DFT results

| compound | symmetry | theory | result |
|---|---|---|---|
| GaTaW₈Se₆S₁₂ | P6₃/mmc | r2SCAN+rVV10 | V/N 20.5 Å³ per atom |
| Zn₂SiS₄ | C2 | r²SCAN | shear modulus 28 GPa; Young's modulus 70 GPa |